Calculations on Ga3As2P(100) surface (I-4m2) (film 4.0 angstroms in thickness) with PET-OMAD-S (machine-learned potential) yield a surface energy σ of 0.6 J/m².

Calculations on HfCaO2F2(11-20) surface (R3m) (film 5.5 angstroms in thickness) with PBEsol yield a surface energy σ of 0.7 J/m².